DFT results

When Ir-193 Mossbauer data on La$_{8}$RuIrPd$_{2}$ in #10 is calculated with r2SCAN meta-GGA, the quadrupolar splitting for Ir is -3.69 mm/s, the main component V$_{zz}$ of the EFG tensor at Ir is -21.5 ×10²¹ V/m² and the EFG asymmetry parameter η at the Ir site is 0.84.

When BaNiRuAs$_{2}$ in #119 is calculated with r2SCAN + SOC, the m$_{orb}$(Ni) for M ∥ c is 0.008 μB and the m$_{orb}$(Ru) for M ∥ c is -0.019 μB.

When AuTeO$_{4}$ in #65 is calculated with r2SCAN+rVV10, the main component V$_{zz}$ of the EFG tensor at Au is -8.21 ×10²¹ V/m², the EFG asymmetry parameter η at the Au site is 0.47, the unsigned quadrupole coupling constant (QCC) of Au is 109 MHz, the highest NQR transition frequency for Au is 56.3 MHz and the EFG asymmetry parameter η at the Te site is 0.15.

We ran r2SCAN + SOC on CrCoGe in P63/mmc and found that its magnetic anisotropy energy density is -0.72 MJ/m³ and its E$_{MAE}$ is -0.17 meV per magnetic atom.